crystal; space group; case; method; calculated Eg [eV]
In₆Ga₂N; Fm3̄m; -; DFT (PBEsol); 0.0
Ga2AlB2P5; R3m; +2% uniaxial strain along [0001]; DFT (r2SCAN); 0.9